At the HISS level, Cd substituting for Si in Ba3SiO5 in I4/mcm (1 in 4) shows a theoretical width of the largest electronic gap close to EF of 3.235 eV, a theoretical energy separation between the highest filled and lowest empty states of 2.417 eV, a total spin moment ms of the cell of 2 μ_B and a max. atomic spin moment ms of 0.897 μ_B.
At the HSE06 level, CdZn7O8 in Pmm2 shows a theoretical width of the largest electronic gap close to EF of 2.105 eV and a theoretical energy separation between the highest filled and lowest empty states of 2.105 eV.